[HSE06] In4SnSe8 [R3m]: calculated band gap E_g = 0.5 eV
[the Boltzmann equation for a metal (on r2SCAN's electron-phonon coupling, with PBEsol's spin-orbit correction)] SrPtCd [Pnma, orthorhombic]: electron mean free path λ (300 K) = 13.2 nm, r2SCAN electron-phonon resistivity at 300 K, SOC-corrected where applicable = 18.12 μΩ·cm, r2SCAN square-wire resistivity ρ (w = 8 nm, T = 300 K, any SOC correction included) = 27.0 μΩ·cm, r2SCAN Drude scattering time τ of electrons at 300 K, including any SOC correction = 19.6 fs, resistivity anisotropy ρ_max/ρ_min (r2SCAN, with any spin-orbit correction) = 1.32, ρ_ph(300 K) along the best-conducting direction (r2SCAN, SOC-corrected where applicable) = 15.21 μΩ·cm
[r2SCAN] half-Heusler DyNiBi: volumetric mass density = 10.76 g/cc, formation energy with respect to competing phases = -29 meV/atom
[r2SCAN, for the best-conducting or the mean polarisation] Ta5Mo4Fe [P4/mmm, tetragonal] (remark: above a zero of ε1 at 2.19 eV that is too damped to count): lowest plasmon energy for the most conductive or the average polarisation = 23.36 eV
[r2SCANh] Ba3Er4O9 [R32, rhombohedral] (remark: 4f moments left out): total magnetic moment per atom = 0.0 Bohr magnetons per atom
[Boltzmann equation in PBEsol] magnesium tetraboride (MgB4) [Pnma, orthorhombic], temperature: 300: directionally averaged lattice thermal conductivity κ_l at 300 K from the phonon BTE with PBEsol force constants = 14.18 W m⁻¹ K⁻¹, smallest principal value of the PBEsol BTE lattice thermal conductivity tensor at 300 K = 12.38 W m⁻¹ K⁻¹, ratio of κ_ph in the most conductive direction to that in the least conductive (300 K, Boltzmann equation, PBEsol) = 1.38, PBEsol-BTE average phonon linewidth normalized by frequency at 300 K = 1.11 %, interband tunnelling share of κ_lat at 300 K (Boltzmann equation, PBEsol functional) = 4.13 %
[at 0 K, r2SCAN+rVV10] AgCd2InSe4 [Pmn21, orthorhombic]: largest clamped electro-optic coefficient = 4.31 pm/V, maximum clamped electro-optic figure of merit n³r = 81.5 pm/V, maximum clamped electro-optic figure of merit n³r/ε (ε along the field) = 7.89 pm/V
[HSE06+D3] Cu2ZnSiTe4 [I-4]: atomic volume = 26 Å³/atom